Task: estimate the sX-LDA result for CdPbHg6Se8 [Pm] (remark: doubtful: it includes the strain energy of another functional's geometry).
Answer: enthalpy of mixing ΔH_mix from the Pmn21 end members CdHg3Se4 and PbHg3Se4 3.205 meV per atom